Computed values

Compound; Space group; Case; Method; Remark; Result; lab value
4H-niobium diselenide; -; 2D form, 5-layer-thick film; optB88-vdW; -; D(E) averaged from about 0.2 eV below to about 0.2 eV above E_F 0.888 states/eV per atom; -
Sr4Au4AsPBi2; Imm2; neutral vacancy on the gold sublattice (next to 2 As and 1 P), 24-atom simulation cell, with respect to the elemental phases; SevenNet-0 (machine-learned potential); -; ΔE_f 0.6 eV; -
TiCdPAs; R3m; neutral vacancy on the titanium sublattice, +1% biaxial strain in the (0001) plane of the ordered structure, 32-atom supercell, referenced to the pure elements; LAK; doubtful: it includes the strain energy of another functional's geometry; ΔE_f 2.6 eV; -
rock-salt YBi; Fm-3m; (110) surface, 6.6 Å film; DFT (LDA); -; D(E) averaged from about 0.2 eV below to about 0.2 eV above E_F 0.504 states/eV per atom; -
zinc-blende SiGe; F-43m; -; PET-OMAD-S (machine-learned potential); -; volume 21 A^3/atom; -
(100)-oriented MoWNbSi6 surface; Fmm2; 9.1-Å-thick slab; DFT-PBEsol; -; E_surf 2.4 J/m^2; -
(0001)-oriented α-quartz germania surface; P3121; 11.5-Å-thick slab; DFT-r2SCAN; -; conduction band minimum below the vacuum level 4.9 eV; -
ordered PtSe0.25S1.75; -; bromine-for-sulfur substitution (site 1 of 3) in a sheet, site fraction 1/21; LAK; doubtful; total spin magnetic moment of the cell 1 μB; -
(0001)-oriented beta-silicon nitride surface; -; 7.3-Å-thick slab; PBEsol+D3(BJ); doubtful: it includes the strain energy of another functional's geometry; E_surf 3.2 J/m^2; Si3N4 (phase not stated): mean surface energy 1.8 J/m² (clean powder)
(110)-oriented Heusler MnCo2Si surface; -; 3.9-Å-thick slab; SevenNet-0 (machine-learned potential); -; E_surf 1.9 J/m^2; -
ordered PtS0.4Se1.6; P-3m1; neutral selenium self-interstitial, supercell of 45 atoms; PBE+D3(BJ); -; D(E) averaged from about 0.4 eV below to about 0.4 eV above E_F 0.238 states/eV per atom; -
ordered In0.5Ga0.5P; Pmn21; -; DFT-PBEsol; -; volume 23 A^3/atom; -